Computed values

monoclinic LiN3 (space group C2/m)
functional: LDA
computed minimum direct energy gap: 4.13 eV

trigonal Zn2CaP2 (space group P-3m1), using the r²SCAN-relaxed structure
functional: HISS
computed minimum direct energy gap: 2.29 eV